With r2SCAN ΔSCF on r2SCAN+rVV10 geometries, we obtain for a surface Zn atom (bonded to 3 O, and to F of the adsorbate; 2.6 Å below the adsorbate-free surface's top heavy atom) beside reacted HF (split into F (on Zn) and H (on O)) on fluorinated wurtzite ZnO(10$\bar{1}$0) slab, 11.9 F per nm² (coverage 0.75 per nm²) (remark: its lab check passed, but had no case like this; the surface is metastable, as it has a lower form; its calibration, in a metal, may not carry over; other products may be lower) a Zn 2p3/2 BE (vs. E$_{vac}$ of the adsorbate-free surface, one-point calibration to experiment) of 1027.99 eV.